Simulation summary

Calculations on Mg2YPd3 [P4/mmm] with GGA-PBEsol yield a lowest optical phonon at the zone centre (negative if imaginary) of 79.57 cm⁻¹, a resistivity from phonons at 300 K (in the basal plane) of 10.78 μΩ cm, a resistivity from phonons at 300 K (along c) of 8.667 μΩ cm, an electron-phonon coupling constant λ of 0.316 and an electrons' mean free path at 300 K of 12.23 nm.